At the r2SCAN on HSE06 geometries level, a Mg_Si-Na_i pair in quartz (silica) (P3_221) (charge 0, spin 1/2, about C1 symmetry, nucleus: O with 1 Si at 1.64 Å, 1 Mg at 1.97 Å and 1 Na at 2.46 Å, with the most spin) (remark: in a test radical the isotropic part was over 25% off the all-electron value) shows an isotropic hyperfine parameter a for ¹⁷O of -78.6 MHz and a ¹⁷O anisotropic hfi parameter (A∥ − a)/2 of -78.6 MHz.
At the HSE06 level, Rh_Hf in monoclinic hafnium oxide (charge 0, spin 1/2, about C1 symmetry, nucleus: O with 3 Hf at 2.15 to 2.30 Å and 1 Rh at 2.17 Å, 2.17 Å from the atom with the most spin) shows a smallest-magnitude principal value of the ¹⁷O hyperfine tensor of -2.95 MHz, a ¹⁷O principal hyperfine coupling constant (middle by magnitude) of -3.75 MHz, a ¹⁷O A-tensor eigenvalue of largest magnitude of -10.4 MHz and a core spin-polarisation contribution to A_iso(¹⁷O) of 0.92 MHz.
At the binary-encounter-Bethe (BEB) theory on G0W0 levels//ωB97X-D3(BJ) level, gaseous SeMe(OSiMe3) (name: methyl(trimethylsiloxo)selenium) (remark: not checked against measurements) shows a σ_ion (total, electron impact, 10 eV) of 0.398 Å², a σ_ion (total, electron impact, 12 eV) of 1.24 Å², a σ_ion (total, electron impact, 15 eV) of 3.43 Å², a σ_ion (total, electron impact, 20 eV) of 8.65 Å², a σ_ion (total, electron impact, 30 eV) of 15.8 Å² and a σ_ion (total, electron impact, 50 eV) of 21.3 Å².
According to optB88-vdW//rev-vdW-DF2, the reaction MoO2Br2(g) + 5/3 BH3(g) → Mo(s) + 2/3 BBr3(g) + BH2OH(g) + H2O(g) (remark: this method missed its lab check, putting depositions too far uphill) has an electronic reaction energy ΔEr of -1.88 eV, a Gibbs reaction energy at 200 °C, all gases at 1 bar each of -1.57 eV, a Gibbs reaction energy at 300 °C, all gases at 1 bar each of -1.55 eV and a Gibbs reaction energy at 400 °C, all gases at 1 bar each of -1.54 eV.
According to LAK on r2SCAN geometries, GaAs (F-43m) at a substitutional Zr doping level of 6.9×10²⁰ cm⁻³ (Ga-site dopant fraction x = 3.12%) (neutral dopants in a periodic supercell, undoped r2SCAN lattice parameters, without SOC) (remark: not checked against measurements) has a calculated band centre of the majority-spin Zr d impurity band in the band gap above the VBM of 1.31 eV, a calculated bottom of the majority-spin zirconium d band inside the band gap above the valence-band edge of 1.23 eV, a calculated E_top(Zr d, majority spin, in gap) − E_VBM of 1.41 eV, an occupancy of the majority-spin Zr d-like gap state of 50 % and a zirconium share of the majority-spin Zr d band in the band gap of 70 %.
According to r2SCAN-D4//ωB97X-D3(BJ), the reactant complex of the gas-phase ligand exchange Ta(N(CH3)2)5 + AlH(CH3)2 → TaH(N(CH3)2)4 + Al(N(CH3)2)(CH3)2 (singlet spin state) (remark: not checked against measurements) has a 298 K enthalpy referenced to the isolated reactants of -83.7 kJ mol⁻¹.
According to DD-PBE0 on HSE06 geometries, an Au_Si-In_Si pair in diamond cubic silicon (Fd-3m) (charge 0, spin 1, about C3v symmetry, nucleus: Si with 4 Si at 2.35 to 2.36 Å, 5.93 Å from the atom with the most spin, mean of 6 alike) (remark: the ground state is unsure) has a N↑ − N↓ in the atom's Voronoi cell of 0.029 electrons.
At the r2SCAN on r2SCAN+rVV10 geometries level, a C atom (in a molecule with no bond to the surface; bonded to H, 2 C and Ru; C-C 1.43 to 1.52 Å, C-Ru 2.16 Å; one of 4 alike) of intact adsorbed (benzene)(1,3-cyclohexadiene)ruthenium on hydroxylated α-Al2O3(0001), with 15.3 bridging OH per nm² (coverage 0.73 per nm²) shows a net Bader charge of the carbon atom in the ground state of -0.11 e, a final-state Bader charge of C, including the core-hole charge of -1.13 e, a Bader electrons gained by the adsorbate upon core-hole creation (overestimates the charge transfer) of 0.05 and a range (max − min) of C 1s shifts over like atoms in the initial-state approximation of 0.25 eV.
At the HSE06 level, a Be_Al-V_N pair in wurtzite aluminum nitride (charge -1, spin 1/2, about Cs symmetry, nucleus: N with 4 Al at 1.88 to 1.90 Å, 1.9 Å from the atom with the most spin) shows a ¹⁴N isotropic hyperfine coupling constant of 17.6 MHz, a dipolar hyperfine coupling T of ¹⁴N (A∥ = A_iso + 2T) of 1.50 MHz, an e²Qq/h (¹⁴N) of 0.13 MHz, an electric field gradient asymmetry parameter of 0.13, a N↑ − N↓ in the atom's Voronoi cell of 0.035 electrons and a net s-electron spin within the atom's projector augmented-wave sphere of 0.006 electrons.
At the PBEsol level, migration of gallium in the plane of the coincidence interface between Cu(111) and the N-terminated (111) face of TiN (4:3 lattice match, 30° rotation, strains of -2.4% and -2.4% in TiN) (remark: the same calculation in r2SCAN missed its lab check; an idealized interface) shows a substitutional Ga energy relative to the most stable Ga site there of 0.00 eV and an energy of substitutional Ga paired with an Cu-site vacancy, relative to the lowest-energy Ga state there of 0.31 eV.
According to r²SCAN, grain boundary diffusion of Mo along the Σ5 (210)[001] symmetric tilt grain boundary in fcc Rh (remark: this method missed its lab check) has a substitutional Mo energy relative to the most stable Mo site there of 0.00 eV, an energy of substitutional Mo paired with an Rh-site vacancy, relative to the lowest-energy Mo state there of 1.08 eV and a ΔE of the Mo interstitial or interstitialcy vs. the most stable Mo configuration there of 1.17 eV.
According to HSE06 ΔSCF, a Hf atom (bonded to 7 O at 2.03 to 2.35 Å; 2.8 Å from the defect's centre; 3.1 Å into the amorphous HfO2 from the interface) at an O vacancy with added H (charge +1; 1.7 Å into the amorphous HfO2 from the interface) in a stack of HfO2 on (001) silicon (remark: atoms' shifts narrowly missed their lab check; one small model of the interface; atoms move off their sites; the passivant doesn't stay bonded at the defect; the frozen core made Hf's shifts 21% too large in test molecules) has a Hf 4f chemical shift relative to the same atom in the absence of the defect of 0.30 eV.